First-principles data

[a switching path (energies and Berry phases in r²SCAN+rVV10)] trigonal Zn7MgO8 [No. 156]: ideal switching field = 19.7 MV/cm